crystal, method, result
Ru (10-13) grain boundary with substitutional O at the loose site, r2SCAN, segregation energy per defect -0.34 eV; grain boundary energy per unit area 0.55 J/m^2; excess volume 0.783 angstrom
Σ = 19 (116) molybdenum grain boundary with a substitutional sulfur solute on the expanded site, "r²SCAN (VASP, on a learned potential's structure, cutoff ev: 450, mesh ang: 32, semicore: True)", segregation energy per defect -2.08 eV
Σ5(210) GB in Cu with S substituted at the compressed site (2× supercell), r2SCAN, segregation energy per defect -1.10 eV; grain boundary energy per unit area 0.39 J/m^2; excess volume 0.839 angstrom